DFT results

Compound & Symmetry & Functional & Remark & Excess enthalpy over a mechanical mixture of R-3m SrGa2P2 and R-3m SrTl2P2 [meV/atom] \\
\hline
Sr2TlGa3P4 & Cm & LDA & doubtful: it includes the strain energy of another functional's geometry & 13.16 \\